Calculated properties

orthorhombic LaOS(110)/hexagonal LiO(101̄0) | r²SCAN+rVV10 with HSE06 band edges | Ev(LaOS) - Ev(LiO): 1.79 eV | Ec(LaOS) - Ec(LiO): -0.0612 eV
orthorhombic Gd₃NbO₇(010)/cubic RbCl(100) | r²SCAN+rVV10 with HSE06 band edges (remark: 4f levels left out) | Ev(Gd₃NbO₇) - Ev(RbCl): 0.524 eV | Ec(Gd₃NbO₇) - Ec(RbCl): -1.51 eV
GaAs0.875P0.125/AlAs0.6875P0.3125 on AlAs0.6875P0.3125(001) | HSE06 + SOC | Ec(AlAs₀.₆₈₇₅P₀.₃₁₂₅) - Ec(GaAs₀.₈₇₅P₀.₁₂₅): -0.175 eV | Ev(GaAs₀.₈₇₅P₀.₁₂₅) - Ev(AlAs₀.₆₈₇₅P₀.₃₁₂₅): 0.696 eV | theoretical band gap Eg of GaAs₀.₈₇₅P₀.₁₂₅: 1.49 eV | theoretical band gap Eg of AlAs₀.₆₈₇₅P₀.₃₁₂₅: 2.01 eV
layered LiNbO₂(0001)/rhombohedral AlF₃(101̄1) interface | r²SCAN+rVV10 | ideal work of separation (W_sep): 0.494 J/m^2 | shortest interfacial contact distance: 1.91 Å | interface dipole barrier: -3.06 eV
CaO | r²SCAN | rigidity modulus: 82 GPa | tensile modulus: 200 GPa [observed: shear modulus = 81.12 GPa (rock salt, 298 K, Hill average of single-crystal constants, pulse ultrasonics), Young's modulus = 181 GPa (polycrystal, 273 K)]
α-Al(111)/trigonal SiO₂(011̄1) interface | r²SCAN+rVV10 | shortest interfacial contact distance: 1.74 Å | interface dipole barrier: -1.12 eV
La8PtGe5 (space group I-4) | r²SCAN | bulk modulus B: 52 GPa
cubic RbCaF₃(110)/rhombohedral CdCN₂(011̄2) interface | r²SCAN+rVV10 | ideal work of separation (W_sep): 0.728 J/m^2 | shortest interfacial contact distance: 2.25 Å | interface dipole barrier: -0.0972 eV
trigonal Ni₂In₃(011̄1)/tetragonal BaTiO₃(100) interface | r²SCAN+rVV10 (remark: this method failed a lab check: work of separation) | ideal work of separation (W_sep): 1.07 J/m^2
α-B₆O(011̄2)/trigonal SiO₂(101̄0) | r²SCAN+rVV10 with HSE06 band edges | Ev(B₆O) - Ev(SiO₂): 3.89 eV | Ec(B₆O) - Ec(SiO₂): -1.17 eV
trigonal ZrTe₂(0001)/monoclinic BiO₂(111̄) interface | r²SCAN+rVV10 with HSE06 band edges (remark: this method failed a lab check: a barrier's change between two metals on one substrate) | ΦBn: 0.214 eV | ΦBp: 2.09 eV
hexagonal TaSi₂(101̄1)/hexagonal WC(101̄0) interface | r²SCAN+rVV10 | ideal work of separation (W_sep): 4.09 J/m^2 | shortest interfacial contact distance: 1.89 Å | Φ(TaSi₂) − Φ(WC): -0.841 eV
P63/mmc Sm(0001) on P63/mmc Ru(0001) | r²SCAN+rVV10 | ideal work of separation (W_sep): 3.92 J/m^2 | shortest interfacial contact distance: 2.61 Å | Φ(Sm) − Φ(Ru): -1.74 eV
fcc Pd(100)/perovskite CaSnO₃(010) interface | r²SCAN+rVV10 with HSE06 band edges (remark: this method failed a lab check: a barrier's change between two metals on one substrate) | ΦBn: 1.62 eV | ΦBp: 2.59 eV
trigonal CaMg₂Sb₂(0001)/cubic GaAs(100) interface, coincidence cell 4 | r²SCAN+rVV10 | ideal work of separation (W_sep): 0.972 J/m^2 | shortest interfacial contact distance: 2.54 Å | interface dipole barrier: -0.978 eV
monolayer phosphorene on IrTe2 | r²SCAN+rVV10 | work per unit area to rigidly separate the interface: 0.335 J/m^2 | out-of-plane spacing between the 2D layer and the electrode: 3.42 Å | contact work function: 5.09 eV | vacuum level shift on adding the 2D layer: -0.0552 eV
cubic TaN(100)/tetragonal Ba₃In₂O₆(001) interface | r²SCAN+rVV10 | shortest interfacial contact distance: 1.80 Å | interface dipole barrier: 1.02 eV
tetragonal MgH₂(110)/monoclinic Ga₂O₃(100) interface | r²SCAN+rVV10 | ideal work of separation (W_sep): 0.740 J/m^2 | shortest interfacial contact distance: 1.65 Å | interface dipole barrier: 0.459 eV
I4/mcm W5Si3(110) on P3121 AlAsO4(01-12) | r²SCAN+rVV10 (remark: this method failed a lab check: work of separation) | ideal work of separation (W_sep): 1.89 J/m^2
α-Ga(001)/tetragonal AlGaAs₂(100) [zincblende (110)] interface | r²SCAN+rVV10 | shortest interfacial contact distance: 2.46 Å | interface dipole barrier: -0.458 eV
Ir(111) on top of BaWO₄(001) (scheelite structure) | r²SCAN+rVV10 with HSE06 band edges | ΦBn: 2.42 eV
cubic Ca₃BiN(100)/cubic Ca₃SnO(100), coincidence cell 2 | r²SCAN+rVV10 with HSE06 band edges | Ev(Ca₃BiN) - Ev(Ca₃SnO): -0.667 eV | Ec(Ca₃BiN) - Ec(Ca₃SnO): -0.199 eV
SrHfₓSn₁₋ₓO₃ (x = 0.5)/LaScO₃ interface, (001) orientation, at the in-plane lattice constant of LaScO₃ | a dielectric-dependent hybrid + SOC (remark: this method failed a lab check: barrier for electrons) | Ec(LaScO₃) - Ec(SrHf₀.₅Sn₀.₅O₃): 0.0289 eV
cubic PbTiO₃(110)/C-type Gd₂O₃(110) | r²SCAN+rVV10 with HSE06 band edges (remark: 4f levels left out) | Ev(PbTiO₃) - Ev(Gd₂O₃): 1.46 eV | Ec(PbTiO₃) - Ec(Gd₂O₃): -1.23 eV